HfTiPd2Ge4 (P4mm) by HISS → lowest q = 0 optical phonon frequency ν_opt (minus sign if imaginary) 83.90 cm⁻¹
Cs2GeI4 (I4/mmm) by DFT-r2SCAN → lowest q = 0 optical phonon frequency ν_opt (minus sign if imaginary) -46.21 cm⁻¹